PBEsol on HSE06 geometries gives an As dangling bond (backed by three Ga) (charge 0; spin moment 1 μB; 1.1 Å into the GaAs from the interface; nearest its centre are As at 0.0 Å, Ga at 2.4 Å and Ga at 2.5 Å) in a stack of HfO₂-covered GaAs(110) (remark: atoms' shifts narrowly missed their lab check; one small model of the interface) a change in initial-state Hf 4f binding energy caused by the defect at one atom 4.4 Å from its centre of -0.03 eV and a change in initial-state O 1s binding energy caused by the defect at one atom 4.5 Å from its centre of -0.05 eV.

PBEsol on r2SCAN geometries gives Si on Hf's site (2.8 Å into the monoclinic HfO2(010) from the electrode's outer plane; nearest its centre are Si at 0.0 Å, O at 1.7 Å and O at 1.8 Å) in a stack of monoclinic HfO2(010) between W(110) electrodes (remark: atoms' shifts narrowly missed their lab check; one small model of the interface; includes a wider rearrangement of the stack; atoms move off their sites) a change in initial-state Hf 4f binding energy caused by the defect at one atom 3.3 Å from its centre of 0.07 eV, a change in initial-state Hf 4f binding energy caused by the defect at one atom 3.4 Å from its centre of 0.04 eV, a defect-induced O 1s BE shift without final-state effects (mean of 2 atoms 3.5 Å from the defect center, lower signed value of the 2 site types there) of 0.03 eV, an initial-state O 1s BE shift due to the defect for the atom with the higher of 2 distinct values 3.5 Å from its center of 0.09 eV, a change in initial-state O 1s binding energy caused by the defect at one atom 3.6 Å from its centre of -0.02 eV and a change in initial-state W 4f binding energy caused by the defect at one atom 3.6 Å from its centre of -0.09 eV.

PBEsol on HSE06 geometries predicts that an O vacancy with 2 La in place of 2 Hf beside it (charge +2; 1.5 Å into the amorphous HfO2 from the interface; nearest its centre are La at 1.7 Å, La at 1.7 Å and O at 2.1 Å) in a stack of amorphous In₂O₃ capped with amorphous HfO₂ (remark: atoms' shifts narrowly missed their lab check; one small model of the interface; includes a wider rearrangement of the stack) has a change in initial-state Hf 4f binding energy caused by the defect at one atom 3.2 Å from its centre of -0.08 eV, a change in initial-state In 3d binding energy caused by the defect at one atom 3.3 Å from its centre of 0.28 eV, a change in initial-state O 1s binding energy caused by the defect at one atom 3.4 Å from its centre of 0.07 eV, a change in initial-state O 1s binding energy caused by the defect at one atom 3.5 Å from its centre of 0.25 eV, a change in initial-state O 1s binding energy caused by the defect at one atom 3.6 Å from its centre of 0.33 eV and a change in initial-state O 1s binding energy caused by the defect at one atom 3.7 Å from its centre of 0.25 eV.

PBEsol on HSE06+D3(BJ) geometries predicts that an O vacancy (charge +2; 1.1 Å into the amorphous HfO2 from the interface; nearest its centre are O at 1.1 Å, Hf at 1.9 Å and Hf at 2.5 Å) in a stack of a-HfO₂ on monolayer WS₂ (remark: atoms' shifts narrowly missed their lab check; one small model of the interface; atoms move off their sites; the defect has rebonded away from its first site) has a change in initial-state Hf 4f binding energy caused by the defect at one atom 3.0 Å from its centre of 0.62 eV, a defect-induced O 1s XPS binding energy shift in the initial-state approximation for the one atom of the lower-valued of 2 types located 3.2 Å from the center of the defect of 0.39 eV, an initial-state O 1s BE shift due to the defect for the atom with the higher of 2 distinct values 3.2 Å from its center of 0.60 eV, a change in initial-state O 1s binding energy caused by the defect at one atom 3.3 Å from its centre of 0.29 eV, a defect-induced S 2p XPS binding energy shift in the initial-state approximation for the one atom of the lower-valued of 2 types located 3.4 Å from the center of the defect of 0.24 eV and an initial-state S 2p BE shift due to the defect for the atom with the higher of 2 distinct values 3.4 Å from its center of 0.30 eV.